Relaxed structures from a DFT study of these cases:
- an O vacancy with added H near the interface of amorphous SiO2 on β-Ga2O3(-201)
- an O vacancy near the interface of amorphous SiO2 on β-Ga2O3(-201)

They can include metastable forms and reference structures, such as a clean host or a free molecule. Learned potentials proposed many of the starting structures, and made any amorphous part.

A periodic cell (Ga60HO155Si33, net moment 1 μB), relaxed in r2SCAN:
249
Lattice="10.5862 0 0 0.3246 10.5813 0 0 0 27.0751" pbc="T T T"
Ga 4.1 6.85 0.302
Ga 7.994 0.607 0.371
Ga 10.263 2.9 0.638
Ga 1.763 4.774 0.684
O 9.786 1.115 0.829
O 3.518 5.175 0.833
O 5.826 7.187 0.893
O 8.051 9.406 0.885
O 8.97 6.544 1.044
O 1.43 3.036 1.108
O 2.074 0.336 1.214
Ga 6.378 8.853 1.321
O 10.764 8.892 1.258
O 6.941 1.655 1.408
O 3.036 8.011 1.381
O 4.117 2.393 1.474
O 6.295 4.489 1.458
O 5.135 10.125 1.518
O 9.073 3.87 1.577
O 0.839 5.986 1.687
Ga 4.558 4.103 2.215
Ga 0.153 0.089 2.276
Ga 5.317 1.224 2.339
Ga 7.442 3.25 2.306
Ga 6.584 6.12 2.327
Ga 9.035 8.471 2.268
Ga 2.475 2.108 2.402
Ga 1.48 7.557 2.429
Ga 3.528 9.617 2.416
Ga 9.694 5.474 2.534
O 7.204 8.008 2.97
O 0.79 1.538 3.308
O 1.71 9.326 3.325
O 9.523 10.065 3.256
O 2.978 3.693 3.398
O 7.955 5.325 3.449
O 5.078 5.694 3.387
O 10.047 7.297 3.413
O 3.488 0.755 3.455
O 5.78 2.884 3.457
O 6.359 0.111 3.641
O 8.524 2.29 3.659
O 10.714 4.397 3.738
O 4.537 8.555 3.686
O 2.318 6.556 3.8
Ga 8.032 0.612 4.171
Ga 10.225 2.695 4.192
Ga 1.843 4.834 4.232
Ga 4.048 6.886 4.273
Ga 6.203 9.05 4.266
Ga 1.541 9.434 5.219
Ga 3.411 0.945 5.294
Ga 5.588 3.091 5.263
Ga 7.771 5.236 5.291
Ga 9.941 7.332 5.282
O 5.083 1.424 5.895
O 7.27 3.57 5.883
O 9.455 5.668 5.907
O 1.027 7.791 5.88
O 3.209 9.856 5.866
O 0.04 0.048 5.994
O 6.58 6.427 6.036
O 8.73 8.519 6.002
O 7.874 0.725 6.053
O 2.256 2.15 6.081
O 10.083 2.829 6.068
O 4.436 4.274 6.076
O 1.675 4.938 6.099
O 3.849 7.05 6.122
O 6.015 9.176 6.096
Ga 9.395 10.048 7.031
Ga 6.1 0.369 7.12
Ga 0.677 1.573 7.052
Ga 8.292 2.47 7.07
Ga 2.888 3.691 7.094
Ga 10.502 4.562 7.102
Ga 5.056 5.797 7.104
Ga 2.08 6.687 7.096
Ga 7.209 7.929 7.103
Ga 4.235 8.808 7.117
O 9.486 1.222 8.071
O 1.106 3.331 8.141
O 3.276 5.427 8.118
O 5.45 7.566 8.113
O 7.624 9.683 8.085
O 4.856 10.36 8.141
O 6.776 1.879 8.202
O 8.955 3.949 8.191
O 0.541 6.088 8.153
O 2.697 8.213 8.159
O 1.656 0.505 8.316
O 8.241 6.834 8.331
O 10.406 8.973 8.294
O 3.908 2.651 8.387
O 6.084 4.741 8.359
Ga 3.339 0.979 8.877
Ga 7.778 5.152 8.926
Ga 9.941 7.287 8.852
Ga 1.508 9.407 8.881
Ga 5.595 3.073 8.987
Ga 9.284 1.398 9.901
Ga 7.47 9.823 9.936
Ga 0.933 3.474 9.996
Ga 3.121 5.522 9.959
Ga 5.288 7.684 9.959
O 9.171 10.284 10.44
O 0.368 1.822 10.548
O 4.787 6.011 10.509
O 6.989 8.126 10.452
O 2.624 3.879 10.625
O 3.084 1.087 10.733
O 9.831 7.353 10.725
O 6.017 0.383 10.828
O 7.648 5.209 10.814
O 2.012 6.772 10.751
O 4.215 8.942 10.777
O 1.381 9.481 10.766
O 5.553 3.252 10.868
O 10.357 4.599 10.939
O 8.293 2.314 11.284
Ga 0.486 6.182 11.716
Ga 7.986 7.059 11.661
Ga 2.682 8.3 11.714
Ga 10.19 9.188 11.657
Ga 4.676 10.575 11.682
Ga 1.404 0.783 11.788
Ga 5.736 4.963 11.816
Ga 6.433 1.901 12.039
Ga 3.543 2.881 12.043
Ga 8.78 4.139 11.99
O 8.607 8.682 12.528
O 6.37 6.505 12.638
O 10.403 0.186 12.673
O 4.714 1.546 12.755
O 0.73 7.877 12.85
O 2.973 10.068 12.752
O 1.931 2.302 12.909
O 4.206 4.47 12.892
Ga 9.092 1.389 12.959
O 1.469 5.183 13.02
O 9.001 5.935 12.968
O 3.684 7.394 13.025
O 6.947 3.655 13.198
O 7.427 0.733 13.32
O 9.696 3.092 13.352
Ga 7.21 9.491 13.438
Ga 3.137 5.782 13.65
Ga 0.853 3.563 13.721
Ga 5.513 7.779 13.729
H 2.94 10.079 13.717
Si 8.463 6.511 14.48
Si 0.596 7.857 14.485
O 7.437 7.737 14.627
Si 7.003 3.817 14.856
O 0.947 9.365 14.955
O 1.739 6.848 15.06
O 9.856 7.154 15.081
O 7.885 5.148 15.19
O 4.798 7.279 15.346
O 0.775 4.185 15.448
O 7.65 2.472 15.509
O 5.523 3.943 15.548
O 9.264 0.338 15.619
O 3.177 5.141 15.712
Si 1.54 5.482 15.97
Si 0.49 10.411 16.108
O 1.156 1.111 16.295
Si 8.096 1.2 16.389
O 3.243 2.746 16.427
Si 4.193 4.051 16.44
Si 4.834 8.008 16.747
O 3.892 9.361 16.838
O 6.839 0.303 16.889
O 6.354 8.44 17.162
Si 2.113 1.984 17.305
O 0.959 5.95 17.375
O 0.51 9.509 17.435
O 8.89 1.673 17.707
O 4.216 7.083 17.944
O 4.481 4.511 17.973
Si 6.737 9.753 18.008
O 2.998 1.03 18.239
O 8.076 4.112 18.156
O 1.278 2.94 18.316
Si 3.798 10.087 18.304
Si 10.741 6.258 18.749
O 9.121 6.404 18.663
Si 8.422 2.697 18.849
Si 4.853 5.879 18.804
O 6.454 6.105 18.789
O 5.351 10.103 18.835
Si 0.987 9.18 18.949
O 7.988 9.501 19.015
Si 7.882 5.44 19.071
O 2.579 9.398 19.146
O 0.72 7.639 19.319
O 7.047 2.177 19.542
Si 0.594 3.428 19.719
O 0.507 5.039 19.729
O 9.69 2.806 19.842
O 10.549 10.092 19.828
O 4.284 5.908 20.316
Si 9 9.787 20.261
O 7.891 4.958 20.615
Si 6.933 1.544 21.043
O 1.382 3.043 21.049
O 8.107 0.452 21.093
O 5.491 0.857 21.28
O 9.095 8.549 21.301
O 3.31 10.277 21.709
Si 4.378 5.591 21.923
Si 7.29 4.349 22
O 3.543 2.3 22.13
O 7.316 2.73 22.066
O 5.725 4.722 22.135
Si 4.128 0.814 22.153
Si 2.331 3.331 22.323
O 3.017 4.793 22.318
O 0.877 8.789 22.525
Si 9.816 8.659 22.759
Si 2.157 9.777 22.808
O 4.503 6.875 22.904
O 8.259 4.924 23.147
O 1.185 0.589 23.275
O 9.272 10.014 23.482
O 9.309 7.349 23.567
O 4.524 0.53 23.693
O 1.478 3.091 23.704
O 3.056 9.188 24.01
Si 8.259 6.22 24.119
O 6.719 6.633 24.235
Si 0.928 1.718 24.382
Si 5.212 7.185 24.366
O 5.529 8.77 24.608
Si 4.396 9.892 24.635
O 9.935 1.603 24.731
Si 8.997 0.249 24.881
O 7.68 0.734 25.647
O 8.709 5.794 25.593
O 4.273 6.694 25.569
O 1.688 1.416 25.794
O 9.925 9.696 25.89
O 4.085 10.449 26.122
O 0.226 7.229 26.291
O 1.8 9.371 26.32
Si 2.261 0.16 26.663
O 10.709 4.637 26.699
Si 0.367 8.778 26.684
Si 9.782 6.04 26.755

A periodic cell (Ga60HO155Si33, charge +3), relaxed in r2SCAN:
249
Lattice="10.5862 0 0 0.3246 10.5813 0 0 0 27.0751" pbc="T T T"
Ga 4.133 6.787 0.313
Ga 8.026 0.569 0.361
Ga 10.301 2.874 0.619
Ga 1.794 4.744 0.684
O 9.802 1.1 0.853
O 3.539 5.142 0.916
O 5.851 7.141 0.918
O 8.09 9.372 0.9
O 9.022 6.542 1.084
O 2.089 0.336 1.227
O 1.44 3.033 1.179
Ga 6.411 8.813 1.259
O 10.809 8.874 1.269
O 6.989 1.612 1.427
O 3.069 7.973 1.384
O 4.147 2.366 1.485
O 6.336 4.467 1.482
O 5.173 10.087 1.494
O 9.121 3.838 1.595
O 0.881 5.939 1.726
Ga 4.597 4.067 2.224
Ga 0.18 0.068 2.267
Ga 5.351 1.188 2.307
Ga 7.485 3.216 2.288
Ga 6.622 6.095 2.348
Ga 9.073 8.423 2.252
Ga 2.507 2.075 2.411
Ga 1.507 7.535 2.414
Ga 3.553 9.592 2.371
Ga 9.738 5.433 2.537
O 7.234 7.978 2.979
O 0.825 1.489 3.348
O 1.747 9.297 3.329
O 9.561 10.025 3.269
O 3.523 0.712 3.448
O 5.131 5.657 3.434
O 10.092 7.271 3.423
O 5.825 2.852 3.452
O 3.033 3.638 3.454
O 8.006 5.307 3.473
O 6.372 0.106 3.663
O 8.548 2.283 3.696
O 4.542 8.55 3.691
O 0.143 4.381 3.798
O 2.332 6.544 3.826
Ga 8.063 0.586 4.128
Ga 10.263 2.66 4.188
Ga 1.878 4.807 4.199
Ga 4.07 6.872 4.231
Ga 6.221 9.027 4.215
Ga 5.642 3.049 5.236
Ga 1.594 9.404 5.194
Ga 3.445 0.908 5.268
Ga 7.839 5.175 5.291
Ga 9.995 7.291 5.261
O 5.104 1.401 5.905
O 7.301 3.537 5.934
O 1.06 7.779 5.906
O 3.242 9.835 5.903
O 0.109 0.011 6.02
O 7.931 0.678 6.041
O 9.493 5.658 5.969
O 8.79 8.466 6.017
O 2.284 2.1 6.071
O 10.123 2.791 6.089
O 4.503 4.216 6.1
O 1.731 4.906 6.099
O 6.652 6.366 6.064
O 3.905 7.025 6.107
O 6.059 9.132 6.071
Ga 6.147 0.315 7.045
Ga 2.928 3.628 7.039
Ga 2.138 6.657 7.04
Ga 9.457 10.018 6.988
Ga 0.732 1.53 7.067
Ga 8.363 2.416 7.065
Ga 10.561 4.519 7.092
Ga 5.108 5.767 7.051
Ga 7.258 7.888 7.058
Ga 4.283 8.776 7.101
O 7.666 9.63 8.044
O 9.541 1.195 8.112
O 1.157 3.295 8.135
O 3.355 5.412 8.085
O 5.499 7.538 8.116
O 6.822 1.791 8.175
O 8.987 3.935 8.199
O 0.633 6.047 8.178
O 2.754 8.149 8.184
O 4.943 10.311 8.174
O 10.432 8.956 8.28
O 1.725 0.476 8.355
O 3.911 2.607 8.369
O 6.086 4.739 8.401
O 8.252 6.837 8.392
Ga 9.995 7.252 8.749
Ga 5.63 3.009 8.822
Ga 1.55 9.369 8.834
Ga 3.416 0.918 8.922
Ga 7.799 5.128 8.884
Ga 7.534 9.784 9.833
Ga 3.23 5.523 9.865
Ga 5.288 7.74 9.926
Ga 9.372 1.377 9.958
Ga 1.015 3.426 9.974
O 6.983 8.13 10.547
O 9.195 10.26 10.456
O 0.463 1.794 10.6
O 2.674 3.937 10.623
O 4.857 6.066 10.638
O 9.881 7.315 10.65
O 5.579 3.127 10.711
O 1.359 9.355 10.7
O 3.232 1.138 10.773
O 10.388 4.576 10.827
O 4.247 8.953 10.785
O 7.581 5.282 10.856
O 8.24 2.464 11.015
O 2.216 6.628 11.042
O 6.236 0.148 11.109
Ga 8.159 7.064 11.503
Ga 5.855 4.754 11.61
Ga 10.277 9.216 11.648
Ga 0.415 6.161 11.72
Ga 2.705 8.475 11.782
Ga 1.494 0.795 11.921
Ga 3.65 2.766 11.909
Ga 8.925 3.982 11.891
Ga 6.572 1.947 11.954
Ga 4.629 10.512 12.013
O 8.663 8.646 12.529
O 10.437 0.186 12.681
O 4.319 4.44 12.703
Ga 3.048 5.714 12.67
Ga 7.342 9.852 12.709
O 2.927 10.08 12.744
O 4.878 1.606 12.751
O 9.132 5.778 12.814
O 0.627 7.866 12.85
O 2.045 2.352 12.908
O 1.364 5.165 13.02
O 6.912 3.737 13.12
O 3.682 7.35 13.1
O 7.578 0.907 13.275
O 9.786 3.024 13.356
O 6.921 6.837 13.417
O 5.702 9.439 13.355
Ga 9.317 1.263 13.587
Ga 0.953 3.53 13.787
Ga 5.315 7.743 13.796
Si 8.33 6.316 14.172
Si 0.316 7.893 14.475
Si 6.87 3.856 14.803
O 9.366 7.373 14.841
O 0.664 9.386 14.976
O 7.869 5.114 15.136
O 1.35 6.875 15.138
O 9.316 0.651 15.507
O 7.484 2.514 15.472
O 0.882 4.146 15.483
O 5.421 4.14 15.483
O 4.794 7.25 15.542
H 4.025 6.561 15.585
O 3.157 5.423 15.992
Si 1.476 5.531 16.027
Si 0.501 10.507 16.121
O 1.218 1.162 16.265
Si 8.063 1.351 16.42
O 3.214 2.919 16.391
Si 4.162 4.205 16.516
O 6.927 0.331 16.917
O 3.866 9.374 16.896
Si 4.852 8.095 16.974
O 6.407 8.506 17.09
Si 2.147 2.083 17.287
O 0.782 5.882 17.414
O 0.408 9.688 17.479
O 8.929 1.846 17.659
O 4.598 4.564 18.035
Si 6.792 9.792 18.033
O 3.145 1.161 18.141
O 4.268 7.139 18.118
O 1.308 2.975 18.338
O 8.1 4.21 18.26
Si 3.803 10.202 18.326
O 5.373 10.099 18.813
Si 8.48 2.779 18.906
O 6.498 6.206 18.913
Si 10.759 6.296 18.852
O 9.146 6.479 18.891
Si 4.914 5.896 18.952
Si 0.947 9.289 18.978
O 8.005 9.471 19.034
O 2.528 9.613 19.139
Si 7.905 5.5 19.233
O 0.807 7.714 19.25
O 7.132 2.159 19.551
Si 0.674 3.47 19.774
O 0.605 5.089 19.823
O 9.76 2.854 19.876
O 10.496 10.128 19.897
Si 8.962 9.754 20.337
O 4.311 5.87 20.432
O 7.854 4.947 20.739
Si 6.891 1.546 21.052
O 1.509 3.021 21.053
O 7.967 0.362 21.166
O 5.377 0.995 21.173
O 9.117 8.488 21.323
O 3.271 10.325 21.735
O 7.305 2.69 22.102
Si 7.268 4.307 22.12
Si 4.378 5.569 22.054
Si 4.13 0.811 22.197
O 5.706 4.677 22.278
O 3.517 2.268 22.445
Si 2.319 3.327 22.427
O 3.005 4.79 22.426
O 0.897 8.777 22.549
Si 9.843 8.6 22.786
Si 2.16 9.78 22.853
O 4.522 6.88 22.992
O 8.25 4.854 23.263
O 1.173 0.563 23.382
O 9.259 9.941 23.499
O 4.736 0.326 23.61
O 9.368 7.275 23.585
O 1.339 3.115 23.725
O 3.097 9.182 24.021
Si 8.282 6.197 24.166
O 6.764 6.684 24.255
Si 0.832 1.734 24.414
Si 5.23 7.135 24.465
O 9.835 1.588 24.719
Si 4.428 9.878 24.67
Si 8.96 0.197 24.879
O 5.464 8.691 24.917
O 4.304 6.497 25.612
O 7.635 0.639 25.662
O 8.715 5.804 25.657
O 1.537 1.485 25.877
O 9.951 9.69 25.912
O 3.722 0.055 26.055
O 0.281 7.216 26.323
O 1.839 9.391 26.331
Si 2.234 0.226 26.651
O 0.156 4.622 26.717
Si 0.41 8.775 26.683
Si 9.822 6.037 26.776

A periodic cell (Ga60HO155Si33, charge +3), relaxed in r2SCAN:
249
Lattice="10.5862 0 0 0.3246 10.5813 0 0 0 27.0751" pbc="T T T"
Ga 4.156 6.841 0.311
Ga 8.053 0.598 0.381
Ga 10.329 2.892 0.636
Ga 1.813 4.776 0.684
O 9.837 1.115 0.864
O 3.566 5.181 0.887
O 5.88 7.181 0.92
O 8.115 9.405 0.936
O 1.488 3.043 1.138
O 9.007 6.514 1.079
O 2.113 0.323 1.235
Ga 6.437 8.847 1.3
O 10.813 8.862 1.3
O 3.111 8.002 1.418
O 7.024 1.642 1.455
O 4.181 2.401 1.496
O 6.365 4.495 1.488
O 5.206 10.123 1.54
O 9.166 3.84 1.646
O 0.914 5.966 1.742
Ga 4.62 4.112 2.223
Ga 0.222 0.093 2.277
Ga 5.382 1.228 2.335
Ga 7.509 3.251 2.317
Ga 6.657 6.126 2.344
Ga 9.094 8.475 2.303
Ga 2.537 2.116 2.41
Ga 1.543 7.561 2.427
Ga 3.587 9.622 2.405
Ga 9.767 5.469 2.546
O 7.259 8.013 3.006
O 0.853 1.54 3.337
O 1.776 9.329 3.343
O 9.598 10.069 3.294
O 3.051 3.691 3.444
O 5.158 5.7 3.433
O 10.106 7.299 3.449
O 3.549 0.76 3.462
O 5.847 2.894 3.474
O 8.03 5.339 3.482
O 6.404 0.139 3.69
O 8.567 2.322 3.734
O 4.575 8.587 3.734
O 0.179 4.435 3.82
O 2.367 6.589 3.853
Ga 8.093 0.622 4.153
Ga 10.289 2.714 4.175
Ga 1.914 4.854 4.23
Ga 4.109 6.903 4.266
Ga 6.254 9.065 4.254
Ga 1.645 9.43 5.21
Ga 3.507 0.958 5.282
Ga 5.67 3.107 5.26
Ga 7.865 5.243 5.3
Ga 10.045 7.323 5.295
O 5.16 1.452 5.931
O 7.333 3.602 5.94
O 1.106 7.819 5.939
O 3.286 9.889 5.91
O 0.148 0.044 6.005
O 9.523 5.694 5.992
O 7.965 0.712 6.063
O 2.356 2.164 6.088
O 10.168 2.85 6.087
O 4.538 4.291 6.117
O 1.778 4.967 6.136
O 6.696 6.426 6.099
O 3.952 7.073 6.147
O 8.843 8.504 6.062
O 6.115 9.182 6.111
Ga 0.785 1.577 7.006
Ga 8.394 2.476 7.035
Ga 9.504 10.05 7.004
Ga 6.203 0.365 7.099
Ga 2.977 3.713 7.079
Ga 10.604 4.578 7.121
Ga 5.147 5.822 7.101
Ga 2.187 6.71 7.115
Ga 7.308 7.947 7.11
Ga 4.332 8.831 7.12
O 9.597 1.228 8.034
O 1.208 3.345 8.147
O 5.573 7.587 8.149
O 7.715 9.688 8.134
O 6.893 1.87 8.191
O 9.037 3.957 8.243
O 3.407 5.482 8.184
O 0.645 6.117 8.192
O 2.803 8.238 8.182
O 4.955 10.379 8.156
O 1.725 0.553 8.351
O 3.981 2.685 8.375
O 6.145 4.786 8.422
O 8.306 6.891 8.44
O 10.479 9.03 8.35
Ga 3.43 1.007 8.84
Ga 10.039 7.323 8.829
Ga 5.691 3.063 8.88
Ga 7.852 5.183 8.896
Ga 1.613 9.432 8.866
Ga 9.467 1.417 9.813
Ga 1.121 3.477 9.982
Ga 3.331 5.593 10.016
Ga 5.478 7.712 9.964
Ga 7.584 9.875 9.962
O 9.262 10.379 10.543
O 0.463 1.884 10.65
O 2.769 3.956 10.648
O 3.205 1.205 10.704
O 5.004 6.082 10.692
O 9.946 7.435 10.741
O 7.114 8.201 10.654
O 1.493 9.496 10.749
O 5.663 3.197 10.767
O 10.555 4.731 10.794
O 4.413 8.936 10.779
O 6.1 0.382 10.853
O 7.674 5.32 10.888
O 2.26 6.853 10.866
O 8.417 2.454 11.08
Ga 4.387 0.046 11.668
Ga 9.023 4.204 11.749
Ga 5.9 4.79 11.735
Ga 0.7 6.246 11.701
Ga 8.253 7.182 11.669
Ga 10.391 9.249 11.655
Ga 2.891 8.431 11.782
Ga 1.625 0.737 11.899
Ga 6.521 1.904 11.949
Ga 3.643 2.876 12.019
Ga 9.352 1.564 12.591
O 10.551 0.236 12.698
O 8.839 8.771 12.73
O 3.173 10.066 12.704
O 4.845 1.582 12.76
O 4.349 4.497 12.831
O 2.055 2.349 12.925
O 9.196 5.819 12.869
O 0.721 7.849 12.867
O 1.596 5.21 13.033
O 6.867 3.687 13.147
O 3.881 7.369 13.146
O 7.708 1 13.173
O 9.81 3.212 13.182
O 7.022 6.865 13.384
Ga 0.947 3.585 13.71
Ga 3.251 5.716 13.659
Ga 8.109 9.932 13.88
Ga 5.473 7.743 13.984
O 6.27 9.474 14.105
Si 8.34 6.216 14.223
Si 0.278 7.85 14.452
H 5.719 10.173 14.498
Si 6.795 3.746 14.813
O 9.349 7.298 14.917
O 0.522 9.367 14.898
O 7.765 5.039 15.154
O 1.33 6.881 15.167
O 0.62 4.187 15.395
O 7.377 2.39 15.488
O 5.313 3.926 15.474
O 8.786 0.107 15.572
O 3.029 5.219 15.616
O 5.033 7.046 15.558
Si 1.358 5.477 15.972
Si 10.761 10.371 16.101
O 0.764 1.132 16.219
O 2.934 2.807 16.274
Si 3.977 4.041 16.384
Si 7.792 1.175 16.45
O 3.852 9.186 16.793
Si 4.842 7.884 16.909
O 6.54 0.334 17.005
Si 1.865 1.955 17.178
O 6.338 8.409 17.289
O 0.857 5.794 17.435
O 10.841 9.473 17.41
O 8.784 1.579 17.63
O 2.852 0.929 17.895
O 4.261 4.442 17.919
O 4.139 7.007 18.064
O 8.054 3.984 18.17
Si 6.561 9.756 18.16
Si 3.623 10.013 18.202
O 1.161 2.866 18.307
O 6.342 5.89 18.715
O 8.993 6.322 18.651
Si 4.742 5.727 18.847
Si 10.609 6.171 18.784
Si 8.383 2.569 18.867
Si 0.795 9.134 18.922
O 5.116 10.045 18.872
O 2.383 9.4 19.042
Si 7.793 5.312 19.077
O 7.82 9.545 19.139
O 0.582 7.585 19.273
O 7.024 2.029 19.556
Si 0.518 3.346 19.744
O 9.649 2.637 19.846
O 0.349 4.954 19.77
O 10.403 10.051 19.823
O 4.227 5.743 20.36
Si 8.892 9.742 20.365
O 7.795 4.869 20.622
O 1.347 2.993 21.047
Si 6.875 1.472 21.097
O 8.053 0.394 21.236
O 5.43 0.782 21.263
O 9.04 8.473 21.347
O 3.255 10.203 21.705
Si 7.234 4.288 22.044
Si 4.328 5.508 21.99
Si 4.069 0.746 22.145
O 3.493 2.236 22.106
O 7.248 2.673 22.09
O 5.677 4.657 22.215
Si 2.287 3.265 22.338
O 2.961 4.731 22.382
O 0.852 8.712 22.527
Si 9.8 8.572 22.797
Si 2.127 9.7 22.826
O 4.473 6.822 22.926
O 8.236 4.859 23.16
O 1.15 0.506 23.309
O 9.263 9.917 23.537
O 9.316 7.258 23.601
O 4.48 0.483 23.682
O 1.434 3.019 23.712
O 3.037 9.127 24.03
Si 8.245 6.148 24.142
O 6.712 6.585 24.254
Si 0.895 1.651 24.396
Si 5.208 7.145 24.373
O 5.521 8.73 24.611
Si 4.38 9.845 24.636
O 9.903 1.555 24.746
Si 8.983 0.194 24.903
O 8.696 5.728 25.625
O 4.281 6.659 25.593
O 7.666 0.676 25.68
O 1.651 1.373 25.823
O 9.943 9.691 25.955
O 4.09 10.419 26.128
O 0.224 7.201 26.317
O 1.827 9.32 26.367
Si 2.271 0.128 26.669
O 0.155 4.623 26.734
Si 0.384 8.748 26.71
Si 9.781 6.01 26.761
